crystal, functional, remark, "Ead, free-atom reference (negative for exothermic adsorption) [eV]"
a single Co adatom on one layer of pseudomorphic Ir on Ru(0001), r²SCAN+rVV10, this method missed its lab check on metal adatoms; the added element's arrangement is assumed, -3.995
Cu self-adatom on Cu(111) with 25 at.% Cr in the outermost layer, RPBE, the same calculation in r2SCAN+rVV10 missed its lab check on metal adatoms; the added element's arrangement is assumed, -2.427